Task: estimate the HSE06+D3 result for cubic ordered TlI0.75Br0.25 (space group Pm-3m).
Answer: ΔHf -0.70 eV atom⁻¹

Q: What does r²SCAN give for AgTiO(BO3) (space group P-6)?
A: The ΔHf is -2.30 eV atom⁻¹.